Mn4B3 (Pnma) by DFT-r2SCAN -> states at the Fermi level 0.42 per eV per atom